With DFT-r2SCAN, we obtain for Cu occupying a Ni site at the coincidence-site-lattice Σ7 (321)[-111] symmetric tilt boundary in CsCl-type NiAl (substitutional at the most compressed Ni site, one solute per 0.92 nm²) (remark: not checked against measurements) a segregation energy relative to a substitutional site in bulk NiAl (negative = favorable segregation) of 0.11 eV.
Calculations on NiAl(110)/SiO2(0001) coincidence interface (α-quartz, O-terminated), S on Ni site (Ni-site substitutional solute 0.2 Å off the interface plane, 1 solute per 1.74 nm², 15:8 surface-cell ratio, 30° in-plane rotation, SiO2 under 2.9% and 0.8% strain) with DFT-r2SCAN (remark: not checked against measurements; an idealized interface, with no sites tried inside the SiO2; the partner has distorted; the solute relaxes over 1 Å off that site) yield a segregation energy relative to a substitutional site in bulk NiAl (negative = favorable segregation) of -3.51 eV.
Calculations on Ni substituting for Al at the coincidence interface of NiAl(110) with two sheets of graphene (one antisite defect per 1.04 nm², 9:20 surface-cell match, 30° rotation, graphene strains of 0.8% and -1.2%) with RPBE+D4 (remark: not checked against measurements; an idealized interface, with no sites tried inside the graphene) yield a lowest segregation energy, referenced to a substitutional site in bulk NiAl (negative values favour segregation) of 0.11 eV.
With DFT-r2SCAN, we obtain for P substituting for Ni at the coincidence interface of NiAl(110) with bcc Ta(110) (substituting on the most compressed Ni site, one solute atom per 0.70 nm², matched at 2:3 surface cells, rotated by 0°, Ta strained by 0.1% and 0.1%) (remark: not checked against measurements; an idealized interface, with no sites tried inside the Ta) a segregation energy relative to a substitutional site in bulk NiAl (negative = favorable segregation) of 0.07 eV.
With DFT-r2SCAN, we obtain for Al substituting for Ni at the coincidence interface of NiAl(110) with Si-terminated 3C-SiC(111) (substituting on the most open Ni site, one antisite atom per 1.16 nm², matched at 10:14 surface cells, rotated by 10.9°, SiC strained by 1.4% and -0.6%) (remark: not checked against measurements; an idealized interface, with no sites tried inside the SiC) a segregation energy relative to a substitutional site in bulk NiAl (negative = favorable segregation) of -0.59 eV.